First-principles data

formula  space group  case  method  remark  enthalpy of formation [eV/atom]
TiPdCdZn intermetallic  Pmm2  -  DFT (PBEsol)  -  -0.2
Ac₄O₄Br₃Cl  I4mm  -  DFT (PBEsol)  -  -3.1
NbW2S6  Cm  -  vdW-DF  doubtful: it includes the strain energy of another functional's geometry  -1.0
ordered Ga₀.₅Al₀.₅Te  P3m1  atomically thin sheet, 1-layer slab  PBE+D3  doubtful: it includes the strain energy of another functional's geometry  -0.3
Ba2ZrPbO6  Fm-3m  -  MACE-MPA-0+D3(BJ) (machine-learned potential)  -  -2.7
LiMgN  Pnma  -  DFT (PBEsol)  -  -0.7
YPt5  P6/mmm  -  DFT-LDA  -  -0.7
TiNbRh₅Cu₂Al₅  P4mm  -  DFT (PBE)  doubtful: it includes the strain energy of another functional's geometry  -0.7
ordered In₁.₅Ga₀.₅Se₃  R3  -  rVV10  doubtful: it includes the strain energy of another functional's geometry  -0.4
lithium gallium aluminum germanide Li₂Ga₂AlGe  P1  -  r2SCAN+rVV10  doubtful: it includes the strain energy of another functional's geometry  -0.2
Hf3MoW2N6  P3  -  DFT (PBEsol)  doubtful: it includes the strain energy of another functional's geometry  -1.2
CuInSSe  R3m  -  PET-OMAD-S (machine-learned potential)  -  -0.4
RbSrCl3  P4/mbm  -  DFT (r2SCAN)  -  -2.6
InGa2Se2S  Cm  -  PBE+D3(BJ)  -  -0.6
Li₂AgSn intermetallic  Fm-3m  -  revPBE  doubtful: it includes the strain energy of another functional's geometry  -0.2
cadmium tin sulfide CdSnS₂  R3m  -  PET-OMat-S+D3(BJ) (machine-learned potential)  -  -0.4
scandium zirconium silicide ScZr₃Si₄  Imm2  -  DFT-LDA  doubtful: it includes the strain energy of another functional's geometry  -1.0
Fe₂Ni intermetallic  Cmme  -  DFT (PBEsol)  -  0.0
tungsten molybdenum silicide W₂MoSi₆  I4/mmm  -  optB88-vdW  doubtful: it includes the strain energy of another functional's geometry  -0.2
ordered Sn₀.₂₅Si₀.₇₅  P3m1  -  PET-OMAD-S (machine-learned potential)  -  0.1
CsCl-type VMn  -  -  DFT (PBE)  -  -0.3
ruthenium phosphide Ru₂P  Fm-3m  -  DFT (PBEsol)  -  -0.3
niobium tungsten sulfide NbWS₄  -  atomically thin sheet  DFT-LDA  -  -1.1
zinc aluminum chromium sulfide Zn₂AlCr₃S₈  R-3m  -  PET-OMat-S (machine-learned potential)  -  -0.8
SnGeRhVTe₆  -  atomically thin sheet  DFT (r2SCAN)  doubtful: it includes the strain energy of another functional's geometry  -0.3
Fe₂Ni₂Tl₂TeS₃  C2  -  PET-OMat-S (machine-learned potential)  not the ground state  -0.3
Ge2Si  I-4m2  -  revPBE  doubtful: it includes the strain energy of another functional's geometry  0.0
SrLaCuO4  I4mm  -  vdW-DF-cx  doubtful: it includes the strain energy of another functional's geometry  -2.5
layered LiMoO2  R-3m  -  DFT-LDA  doubtful: it includes the strain energy of another functional's geometry  -2.3
hafnium zirconium titanium oxide HfZrTi₂O₈  C222  -  DFT (r2SCAN)  doubtful: it includes the strain energy of another functional's geometry  -3.6
barium calcium zirconium oxide BaCa₃Zr₄O₁₂  P-42m  -  SevenNet-l3i5+D3(BJ) (machine-learned potential)  -  -3.3
platinum palladium telluride PtPdTe₄  P2₁/c  -  DFT (PBEsol)  -  -0.3